A neutral C vacancy (next to 3 Ta and 3 V) in Ta2VC3 (space group P-3m1) (24-atom cell, from the pure elements) was studied in SevenNet-l3i5 (machine-learned potential), where its formation energy equals 0.41 eV. A Cu-for-Mg substitution (CuMg) (4-fold site) in inverse spinel magnesium orthostannate (space group Imma) (substituted fraction x = 1/8) was studied in GGA-PBE, where its net μ_spin per cell equals 0.999 Bohr magnetons and its largest on-site spin moment equals 0.605 Bohr magnetons. cubic TiRuTe (110) (space group F-43m) (6.4 Å slab) was studied in WC (remark: doubtful: it includes the strain energy of another functional's geometry), where its E_surf equals 1.50 J/m². monoclinic PdPtGe (space group Pm) was studied in revTPSS, where its electronic density of states near the Fermi level (within about 0.4 eV) equals 0.225 states/eV per atom. trigonal In₂GaAs₃ (11-20) (space group P3m1) (4.3 Å slab) was studied in GGA-PBE, where its nearest-neighbor distance averaged over all atoms equals 2.534 angstrom, its film thickness (nucleus to nucleus) equals 2.838 angstrom and its separation of the closest pair of atoms equals 2.434 angstrom. A neutral C vacancy (site 1 of 6) in TiSi5C6 (space group P3m1) (48-atom cell, from the pure elements) was studied in GGA-PBEsol, where its formation energy equals 2.15 eV. Hg substituting for Ga in GaAl3O6 (space group R3) (1 in 4) was studied in GGA-PBE, where its net μ_spin per cell equals 0.999 Bohr magnetons and its largest on-site spin moment equals 0.177 Bohr magnetons. A Nb-for-Sn substitution (NbSn) in trigonal SnSiGe₂ (space group P3m1) (+2% (0001) epitaxial strain, dopant fraction 1/9) was studied in r²SCAN, where its electronic density of states near the Fermi level (within about 0.4 eV) equals 0.144 states/eV per atom. Within GGA-PBE, monoclinic scandium orthoaluminate (001) (space group C2/m) (17.3 Å slab) is found to have a nearest-neighbor distance averaged over all atoms of 1.831 angstrom, a film thickness (nucleus to nucleus) of 16.09 angstrom and a separation of the closest pair of atoms of 1.750 angstrom. Within SevenNet-l3i5 (machine-learned potential), Cd3HgTe2S2 (space group Cm) is found to have a Hill-averaged shear modulus G_H of 12.02 GPa, an aggregate Young's modulus Y (VRH) of 32.75 GPa, a highest Γ-point phonon frequency of the simulation cell of 237.8 cm-1, a Cd₃HgTe₄–Cd₃HgS₄ mixing energy (Cm endmembers as reference) of 46.20 meV atom⁻¹, an isotropic Poisson ratio (VRH) of 0.362 and a polycrystalline longitudinal sound velocity of 3.124 km/s. A slab cut parallel to the (11-20) plane of elemental antimony (about 11 Å thick, with arsenic in place of the outermost antimony) was studied in HSEsol (remark: doubtful: the step to a band edge, which was taken from another method's bands, may not hold here), where its calculated electronic band gap equals 0.15 eV. A neutral Te vacancy defect (VTe) (site 6 of 6) in monoclinic CdHgTe₂ (space group Cm) (36-atom supercell, referenced to the pure elements) was studied in GGA-PBEsol, where its formation energy equals 1.73 eV. Within optB88-vdW, HgBa2CuO4 (space group P4/mmm) is found to have an electronic density of states near the Fermi level (within about 0.4 eV) of 0.095 states/eV per atom. Within GGA-PBEsol, a slab cut parallel to the (11-20) plane of nickel(II) selenide (roughly 10 angstroms thick) is found to have an electronic density of states near the Fermi level (within about 0.2 eV) of 0.538 states/eV per atom. orthorhombic TiCoPtAl (space group Pmmm) was studied in PET-OMat-S (machine-learned potential) (remark: doubtful: it relaxed to a cell whose proportions differ from the given one's by over 8%), where its bulk modulus K equals 172 GPa. Within PBE0, orthorhombic LuSc₂TaO₇ (space group C222₁) is found to have a calculated electronic band gap of 5.69 eV.